DFT results

In the lab, unstrained GaN (cubic, F-43m) shows a = 4.52 Å (300 K). In the lab, unstrained GaN (zinc blende, F-43m) shows a density of 6.02 g/cm³ (300 K, X-ray density).
Q: What does r2SCAN give for zinc blende GaN (F-43m, cubic) (uniaxially strained by -1.5% along [111])?
A: The lattice constant a is 4.492 Å, the density is 6.136 g/cm³, the mean distance to the nearest neighbour is 1.936 Å, the shortest distance from Ga to its first shell of neighbours is 1.936 Å, the longest distance from Ga to its first shell of neighbours is 1.948 Å and the mean transverse strain is 0.275 %.

Task: estimate the r2SCAN result for Cs2CaMg2S4 (C2/m).
Answer: lowest optical phonon at the zone centre (negative if imaginary) 40.40 cm⁻¹, mean electronic relative permittivity 3.717 and long-wavelength refractive index (mean over directions) 1.928

Q: What does rVV10 give for AsPTe3 (P2/m, monoclinic)?
A: The bulk modulus is 38 GPa.

Task: estimate the MACE-MPA-0 (machine-learned potential) result for ordered La5Mg0.5Cd0.5 (I4/mmm, tetragonal).
Answer: volume 34.6 Å³/atom